OH2ICl [Cm] | r²SCAN+D4 | volume per atom: 20.6 A^3/atom